HSE06 gives the complex formed by a substitutional S impurity at the O site and an O vacancy in m-hafnium oxide (at O sites with 3 Hf neighbors (average 2.08 Å) and 3 Hf neighbors (average 2.08 Å), spin moment 0 μB in the +2 charge state and 1 μB in the +1 charge state, with the +1 charge state in a metastable structure) (remark: it has rearranged away from the named sites; such values missed their lab check) a lattice relaxation energy in charge state +2, starting from the relaxed structure of charge state +1 of 1.19 eV, a HR factor, q = +2, starting at the q = +1 geometry of 46, an effective vibrational quantum ħΩ at charge +2 along the generalized coordinate Q between charge states +2 and +1 of 21 meV, a lattice relaxation energy in charge state +1, starting from the relaxed structure of charge state +2 of 0.96 eV, a HR factor, q = +1, starting at the q = +2 geometry of 37 and an effective vibrational quantum ħΩ at charge +1 along the generalized coordinate Q between charge states +2 and +1 of 20 meV.
HSE06 predicts that V_O near the orthorhombic HfO2(100)/amorphous SiO2 interface (0.7 Å into the orthorhombic HfO2 from interface 1, at a site bonded to 2 Hf, Fermi level at the VBM of orthorhombic HfO2, against O2 molecules) (remark: one site in one model; not checked against measurements) has a ΔEf, charge state +1 of 1.64 eV and a ΔEf, charge state 0 of 6.53 eV.
HISS gives a substitutional Rh impurity at the Hf site in ordered Hf0.5Zr0.5O2 in Pc, #7 (total magnetic moment 1 μB for q = 0 and 0 μB for q = -1) (remark: the host also self-traps holes; from an extrapolated curve; such barriers missed their lab check, and real ones can be far lower) a classical hole capture barrier at charge -1 from the configuration coordinate diagram of 0.50 eV.
r²SCAN predicts that Mn diffusion via vacancies in hafnium carbide in Fm-3m, #225 (substitutional on the C site, paired with V_C) (remark: not checked against measurements; activation energies built on it missed their lab check) has an activation energy for migration in three dimensions of 2.75 eV and a maximum saddle-point energy of the dopant-moving jumps, with the lowest dopant–vacancy pair as zero of 0.30 eV.
HSE06 predicts that a near-interface V_Al in a pseudomorphic Al0.5Ga0.5N/GaN(0001) heterostructure (1.6 Å into Al0.5Ga0.5N from interface 1, Ga-face (0001) GaN against Al0.5Ga0.5N, site bonded to 4 N) (remark: one site in one model) has a net spin magnetic moment in charge state 0 of 3 μ_B, a shortest distance between N atoms on opposite sides of the vacancy, charge state 0 of 3.41 Å and a maximum Hirshfeld spin moment on a single atom (N), charge state 0 of 0.63 μ_B.
HSE06 predicts that interstitial O atom in the vicinity of the a-Al2O3/a-In3GaZn2O8 interface (2.5 Å into the amorphous In3GaZn2O8 from interface 2, bonded to 1 Ga + 2 In + 1 Zn at charge +1, bonded to 3 In + 1 Zn at charge -2) (remark: one site in one model; shallow levels aren't counted; the defect moves or rebonds away from this site) has a thermodynamically stable charge state with EF at the valence band maximum of amorphous In3GaZn2O8 of 1 e and a charge state of lowest formation energy at the conduction band minimum of amorphous In3GaZn2O8 of -2 e.
transition-state theory with Eckart tunneling on PBE0-D3(BJ)//ωB97X-D3(BJ) predicts that AlH(CH3)2 + CF3 → AlH(CH2)(CH3) + CHF3 (abstraction, gas phase) has a log10(k∞/cm³ molecule⁻¹ s⁻¹) at 100 °C of -17.3, a log10(k∞/cm³ molecule⁻¹ s⁻¹) at 200 °C of -16.8, a log10(k∞/cm³ molecule⁻¹ s⁻¹) at 300 °C of -16.3 and a log10(k∞/cm³ molecule⁻¹ s⁻¹) at 400 °C of -16.0.
PBEsol on r²SCAN geometries gives interstitially incorporated Ni in amorphous TiSi2O6 (+2 charge state, Fermi level at the middle of the gap, averaged over supercells using the most stable site in each) (remark: not checked against measurements; a learned potential made the glass; the glass settled further in some cells) a solution energy with bulk nickel as the reference state of 1.60 eV and a solution energy relative to a free nickel atom of -3.86 eV.
optB88-vdW//rev-vdW-DF2 gives the reaction Si3H8* → SiH3SiHSiH3* + H* on Si-terminated NbSi2(10-12) precovered with 9.1 Cl per nm² (1.53 nm² cell) (remark: not checked against measurements; the surface itself rearranges; an adsorbed state may be short-lived; it may split as it lands; the layer rearranges into a lower form than its reference; the layer rearranges into a higher form than its reference, and a lower one may exist; the layer has a lower arrangement that the search missed; the search may have missed a lower arrangement of the layer; may include a further rebuilding of the surface) a reaction energy E_rxn, non-interacting separate adsorbates of 0.25 eV.
r²SCAN gives Ti on Ga's site next to interstitial H in β-Ga2O3 in C2/m (on the Ga site with 6 O neighbours at a mean 2.00 Å, net spin 0 μB at charge +2 and 1 μB at charge +1, in a metastable form at charge +1) (remark: the pair isn't bound at some charges; such energies were too low in their lab check) a vertical defect-to-conduction-band transition energy, initial charge +1 of 1.33 eV.
GGA-PBEsol gives the band of the O-H stretch of hydrogen-bonded OH bonded to Ga and In (one mode per cell) at the reacting site before the step O-SiH3* + H2O → O-SiH2(OH)* + H2 (earlier: SiH3(NiPr2) binds at O-H and loses NiPr2 as HNiPr2) on amorphous InGaZnO4 surface carrying 6.9 × 10¹⁴ OH/cm² (cell area 1.2 nm²) (remark: such values missed their lab check in r2SCAN+rVV10; one small patch, and a learned potential made the glass) a band position (harmonic approximation) of 3139 cm^-1.
ωB97M-V/SMD//B3LYP-D4 gives the aqueous peroxyacetic-acid/HF oxidation of the Si-Ge bond in SiH(GeH3)(OH)-GeH3 (a SiGe cluster model) (1 mol dm⁻³ preassociated etchant, 3 further water molecules treated explicitly, oxidation in more than one elementary step) (remark: this method missed its lab check; the change with temperature is unreliable; ωB97M-V's barriers for Ge and SiGe are far above those from measured etch rates) a Gibbs energy of activation at 80 °C taken as the largest increase from the reactants or any preceding minimum of 92.7 kJ/mol and a base-10 logarithm of the per-bond Eyring rate in s⁻¹ at 80 °C and a pre-associated etchant concentration of 1 mol L⁻¹ of -0.8.
GGA-PBEsol gives the band of the O-C stretch of CH3 bonded to O (mixed with the Hf-O stretch of O bonded to C and Hf; the highest in wavenumber of 3 such; one mode per cell) at the reacting site before the step O-Hf(OMe)3* + H2O → O-Hf(OH)(OMe)2* + MeOH (earlier: Hf(OMe)4 monomer binds at O-H and loses OMe as MeOH) on (101)-oriented alpha-cristobalite SiO2 with 4.9 Q3 Si-OH surface sites per nm² (cell area 1.6 nm²) (remark: not checked against measurements; rough, from few k-points) an absolute IR intensity A per cell (E ∥ surface, both directions summed) of 150 km/mol.
transition-state theory on rev-vdW-DF2 with r²SCAN+rVV10's prefactor gives a single Mg adatom on TiN(111), with a full layer of NH in the places of the next N (remark: the same calculation in r2SCAN+rVV10 missed its lab check on barriers; an idealized termination) a k_hop per path along the easiest direction (T = 25 °C) of 890 s⁻¹, a k_hop per path along the easiest direction (T = 100 °C) of 88000 s⁻¹, a k_hop per path along the easiest direction (T = 250 °C) of 1.6e+07 s⁻¹ and a k_hop per path along the easiest direction (T = 400 °C) of 3e+08 s⁻¹.
GGA-PBEsol predicts that the band of the antisymmetric Hf-O stretch of O bonded to Hf and three Zn (mixed with the Zn-O stretch of O bonded to Hf and three Zn; one mode per cell) at the reacting site after the step HfCl4 → HfCl3* + Cl* on wurtzite-phase ZnO(10-10), clean (cell area 1.3 nm²) (remark: such values missed their lab check in r2SCAN+rVV10; the product may have lower forms; less sure, as it couples to atoms that were held) has a band position (harmonic approximation) of 526 cm^-1.
transition-state theory on r²SCAN+rVV10 gives the ligand transfer F* + AlCl(CH3)2 → CH3* + AlFCl(CH3), which hands CH3 to a top Sc atom (originally bonded to 6 F) on ScF3(100) surface at a six-coordinate site (1.62 nm² surface cell) (remark: this method missed its lab check on barriers; a higher saddle may lie on the way; the products lie above the transition state) a log10 of the rate constant of crossing the barrier in s⁻¹ from the start of the path, 150 °C of 4.9, a log10 of the rate constant of crossing the barrier in s⁻¹ from the start of the path, 250 °C of 6.4 and a log10 of the rate constant of crossing the barrier in s⁻¹ from the start of the path, 350 °C of 7.4.
rev-vdW-DF2 gives the reaction CHCHCHCHCCHCH* + O* → CHCHCCHCHCHC* + OH* on Rh(100) (remark: not checked against measurements) a reaction energy E_rxn, non-interacting separate adsorbates of -0.20 eV.
a mean-field microkinetic model on rev-vdW-DF2 (worse than guessing on published processes) predicts that thermal ALD of Pt on Pt(111) using Pt(CH3)2(COD) followed by NH3 (doses: 10 Pa for 2 s then 100 Pa for 10 s, with 5 s purges, cod: 1,5-cyclooctadiene) (remark: this model missed its lab check; the precursor already loosens a ligand as it lands; the model has no sink for the precursor's carbon, so any that stays limits growth; self-limited growth) has a net number of Pt atoms deposited per unit area per cycle at 400 °C of 2.5 atoms/nm².
r²SCAN gives the complex formed by a substitutional P impurity at the Si site and a substitutional Ti impurity at the Si site in 4H-silicon carbide in P63mc, #186 (4H host, defect of charge +1 at the Si site having 4 C atoms between 1.88 and 1.89 Å away) a Bader partial charge q on one carbon atom lying 1.1 Å from the defect center of -2.34 e, a q_Bader(C) averaged over 2 atoms 2.4 Å from the defect center of -2.47 e, a q_Bader(C) averaged over 2 atoms 2.5 Å from the defect center of -2.50 e, a q_Bader(Si) averaged over 4 atoms 2.7 Å from the defect center of 2.73 e, a Bader partial charge q on one carbon atom lying 3.2 Å from the defect center of -2.49 e and a C QTAIM charge (single atom, 3.4 Å from the defect centre, lower-valued of 2 site types there) of -2.72 e.
HSE06 predicts that the complex formed by a substitutional Se impurity at the As site and a Ga vacancy in gallium arsenide (charge 0, spin 1, about Cs symmetry, nucleus: Ga with 4 As at 2.46 to 2.48 Å, 4.52 Å from the atom with the most spin, mean of 2 alike) (remark: the ground state is unsure) has a local spin population from Voronoi analysis of 0.032 electrons, a PAW-sphere s spin population of the atom of 0.003 electrons, a PAW-sphere p spin population of the atom of 0.020 electrons and a d-projected spin magnetization within the atom's PAW sphere of 0.004 electrons.
PBEsol ΔSCF on r²SCAN+rVV10 geometries predicts that a surface Ta atom (bonded to H and 5 N; 0.7 Å below the adsorbate-free surface's top heavy atom; one of 2 alike) beside intact adsorbed B2H6 on bare cubic TaN(100), distorted (coverage 0.65 per nm²) (remark: its lab check passed, but had no case like this; the thin slab distorts; the surface is metastable, as it has a lower form; the slab is probably too thin, so it may be 0.4 eV off; at best metastable, as a reacted form is lower) has an EB(Ta 4f7/2) − EB(substrate Ta 4f7/2) of -0.20 eV.
r²SCAN+rVV10 predicts that an O vacancy with added F near the interface of amorphous Al2O3 on SnO(001) (2.7 Å into the SnO from interface 1) (remark: one site in one model; shallow levels aren't counted) has a charge state stable throughout the band gap of SnO of 1 e.
r²SCAN predicts that the complex formed by a substitutional Mg impurity at the Zr site and a substitutional Si impurity at the Zr site in baddeleyite (zirconia) (ground-state configuration in each charge state) (remark: not checked against measurements) has a lowest eigenvalue of the elastic dipole tensor in charge state -2, with the Fermi level at the VBM (positive for lattice expansion) of -9.7 eV, an intermediate principal component of the defect elastic dipole in charge state -2, Fermi energy at the valence-band maximum, positive for a defect that expands the host of 3.8 eV and an elastic dipole tensor, max. principal value (q = -2, EF at VBM, > 0 for expansion) of 8.8 eV.
r²SCAN ΔSCF on r²SCAN+rVV10 geometries predicts that a Cl atom (bonded to Ta, and to Al of the surface; one of 4 alike) of intact adsorbed TaCl5 on pristine AlN (10-10) facet (coverage 1.08 × 10¹⁴ cm⁻²) (remark: not checked against measurements; partly dissociated, with a bond stretched by over 18%; at best metastable, as a reacted form is lower) has a Cl 2p3/2 chemical shift referenced to gas-phase TaCl5, mean of 5 Cl bonded to Ta of -1.78 eV, an initial-state effect on the chlorine 2p3/2 binding-energy shift with respect to Cl bound to Ta in gas-phase TaCl5, an average over 5 such atoms of -0.67 eV and a final-state effect on the Cl 2p3/2 BE shift, referenced to Cl bonded to Ta in the gas-phase TaCl5 molecule (average of 5 such atoms) of -1.11 eV.
HSE06 on r²SCAN geometries predicts that an In atom (bonded to 6 O; 3.86 Å from the defect) at an O vacancy holding one H (charge -1; as H on metal; the missing O was bonded to 2 In and 2 Zn; nearest metals Zn at 1.7 Å, Zn at 2.0 Å, In at 2.1 Å, In at 2.1 Å and In at 3.1 Å) in amorphous In-Ga-Zn oxide (In:Ga:Zn = 1:1:2) (remark: such values missed their lab check, which had only other elements; a learned potential made the glass; it may ionize in a larger cell; metals trap two of the electrons, and in HSE06 such forms are almost never as stable as charge +1; the sign means little, as η is near 1) has a ¹¹⁵In nuclear quadrupole coupling constant (C_Q) of 191 MHz.
GGA-PBEsol gives Ti diffusion along the coincidence interface of Mo(110) with Ti-terminated TiN(111) (14:13 lattice match, 0.8° rotation, strains of 0.2% and -2.7% in TiN) (remark: the same calculation in r2SCAN missed its lab check; an idealized interface) an energy difference between substitutional Ti and the most stable state of Ti there of 0.00 eV and an E(Ti_Mo + V_Mo pair) − E(most stable Ti state there) of 2.87 eV.
r²SCAN molecular dynamics gives one impact of a neutral 50 eV Ar atom on free sheet of graphene (incident angle 55° (0° = normal), undeflected path 1.92 Å from one C and 1.27 Å from a second, both in the topmost layer, sample at 0 K) (remark: not checked against measurements; one trajectory, not a mean) a N_broken (slab bonds, final) of 0.00.
r²SCAN+rVV10 predicts that monoclinic (P21/c) Hf0.5Zr0.5O2 with La on 6.25% of the cation sites, Gd on 6.25% of the cation sites and compensating vacancies on 3.12% of the O sites (stress-free, one quasi-random Hf14Zr14La2Gd2O62 cell) has a cell angle beta of 98.1 degrees and a volume per cation site of 35.54 Å3.
HSE06 predicts that an O vacancy with added NH near the interface of nitrided SiO2 on the polar faces of 4H-SiC (0.9 Å from interface 1 on the nitrided amorphous SiO2 side, Si face (0001) of 4H-SiC) (remark: one site in one model; the passivant doesn't stay bonded at the defect; its rebonding leaves an atom further out short of a bond) has a net spin magnetic moment in charge state +1 of 1 μ_B and a maximum Hirshfeld spin moment on a single atom (Si), charge state +1 of 0.56 μ_B.
ωB97M-V/SMD//B3LYP-D4 with no outer waters gives the aqueous conversion of [Ce(C5H7O2)(H2O)6]³⁺ (square antiprismatic, singlet, ligand bound by 2 carbonyl O) to [Ce(C5H7O2)(H2O)8]³⁺ (bicapped square antiprismatic, singlet, ligand bound by 2 carbonyl O) (balanced by liquid water; ligand, in any protonation state: acetylacetonate) (remark: not checked against measurements) a standard Gibbs energy change (ΔG°, 25 °C) of 31.9 kJ/mol.
HSE06 gives the complex formed by a substitutional Al impurity at the La site and a substitutional Sr impurity at the La site in hexagonal lanthanum oxide in P-3m1, #164 (charge 0, spin 1/2, about C1 symmetry, nucleus: La with 7 O at 2.33 to 2.70 Å, 2.63 Å from the atom with the most spin) (remark: a lower, rearranged state exists; the isotropic part lacks core polarization) a ¹³⁹La isotropic hyperfine coupling constant of 9.85 MHz and an anisotropic ¹³⁹La hyperfine coupling constant b (A∥ = a + 2b) of 27.0 MHz.
harmonic transition-state theory on rev-vdW-DF2 gives the reaction HF* → F* + H* on Si-terminated Mo3Si(110) precovered with 8.9 F per nm² (surface cell area 1.35 nm²) (remark: this method missed its lab check on clean surfaces' barriers; the surface itself rearranges; any barrier to entering the layer is left out) a log10 of the reactive uptake coefficient at 300 °C, excluding site blocking by the layer of -2.5.